compound & space group & system & theory & remark & result \\
\hline
AgNiTe$_2$ & R$\bar{3}$m & - & r2SCAN & - & product of resistivity and electron mean free path in the ab plane 9.885 10⁻¹⁶ Ω m²; c-axis resistivity–mean free path product 15.06 10⁻¹⁶ Ω m² \\
La$_3$ScS$_4$ & Cmmm & - & HSE06 & - & computed band-gap energy 0.0 eV \\
KCaCoH$_6$ & F$\bar{4}$3m & - & LDA & without LO-TO splitting & highest optical phonon frequency at Γ 1865 1/cm \\
Ti$_6$C & Cmmm & on the lattice of Ti6O & r2SCAN & - & e-ph coupling constant 0.395; electron mean free path (EMFP) at room temperature 3.016 nm \\